First-principles data

- TaH₂, (111) film, about 10 Å thick, with N for the outermost H: HSE06 E_vac − EF 5.07 eV
- Heusler Rh₂NiSn (110), 6.5 Å film: r2SCAN E_vac − EF 4.53 eV
- Zr₅Ga₃, (101) film, about 7 Å thick, with Al for the outermost Ga: r2SCAN E_vac − EF 3.75 eV
- MgNb₂Ir₃ (110) [P4/mmm], 8.2 Å film: r2SCAN+SOC E_vac − EF 4.47 eV
- TiTaMo3 [Fmm2], (100) surface, 9.5 Å film: r2SCAN E_vac − EF 3.77 eV
- Zr₂VN₂ (001) [C2/m], 11.0 Å film: r2SCAN E_vac − EF 3.72 eV
- Sc3Sb2Te, (010) film, about 12 Å thick ({110} on the underlying cubic axes), with Bi for the outermost Sb: rVV10 E_vac − EF 4.18 eV
- CaZnAl, (100) film, about 9 Å thick (on the ordered crystal's own axes), with Mg for the outermost Al: HSE06 (remark: doubtful: this k-mesh is coarse for a metal) E_vac − EF 3.71 eV
- Hf₂RuSi₂ (100) [P4/mbm], 9.4 Å film: r2SCAN E_vac − EF 4.15 eV
- CaMgSbI, silver substituting for calcium (Ag_Ca) in a sheet, 1 in 8: PBEsol+D3(BJ) (remark: doubtful) E_vac − EF 5.92 eV
- TiIr, (010) film, about 8 Å thick ({110} on the underlying tetragonal axes), with Ni for the outermost Ir: PBEsol E_vac − EF 4.07 eV
- CrB-type YGe (100), 6.4 Å film: optPBE-vdW E_vac − EF 3.97 eV
- ZrRuIn (110) [Cmcm], 8.1 Å film: MS-PBEl E_vac − EF 3.21 eV
- TiNb₂Ru₃ (110) [P4/mmm], 4.3 Å film: r2SCAN E_vac − EF 4.39 eV
- Y₈ZnAl₂ (010) [C2/m], 7.6 Å film: r2SCAN+SOC E_vac − EF 3.34 eV
- Sn3CuO4, P substituting for O (next to 4 Sn) in a sheet, 1 in 16: LDA E_vac − EF 5.01 eV
- Y₂Sc₂CSb₂ (100) [I4/mmm], 11.1 Å film: MS1 E_vac − EF 3.26 eV
- Ca₃Cu₂O₅ (010) [Immm], 7.6 Å film: PBEsol E_vac − EF 4.14 eV
- Sc₅Co₂ (110) [C2/c], 10.8 Å film: LDA E_vac − EF 3.24 eV
- Hf₅Co₄Pd (101) [P4/mmm], 9.2 Å film: PBEsol E_vac − EF 4.13 eV
- CuSn₄ (101) [P4/nbm], 4.3 Å film: LDA E_vac − EF 4.40 eV
- PtCu [I41/amd], (001) surface, 9.5 Å film: TM E_vac − EF 5.39 eV
- HfNbSn (100) [I4/mmm], 4.0 Å film: r2SCAN+SOC E_vac − EF 4.12 eV
- Zr₂V₃Pt (101̄0) [P6₃/mmc], 4.4 Å film: HSE06 E_vac − EF 3.39 eV
- Ta2NbAsP2, (010) film, about 15 Å thick ({10-10} on the underlying hexagonal axes), with Mo for the outermost Ta: HSE06 E_vac − EF 4.46 eV
- ZrGe₃ (001) [Cmcm], 5.7 Å film: PBEsol+D3(BJ) E_vac − EF 4.38 eV
- BaSrF2 [R-3m], (11-20) surface, 6.6 Å film: r2SCAN E_vac − EF 2.09 eV
- Hf₂SeTe₃ [Pm], sheet, 3 layers: rVV10 E_vac − EF 4.92 eV
- Ni₄Au₂Sn₇, (001) film, about 8 Å thick (on the ordered crystal's own axes), with Si for the outermost Sn: HSEsol E_vac − EF 4.91 eV
- CuClI (100) [P1̄], 8.1 Å film: r2SCAN+D4+SOC E_vac − EF 6.27 eV
- Ba₃Au (112̄0) [R3̄m], 6.9 Å film: LDA E_vac − EF 1.49 eV
- Ti₂ZnGe₃, (110) film, about 8 Å thick (on the ordered crystal's own axes), with Hf for the outermost Ti: HSE06 E_vac − EF 4.03 eV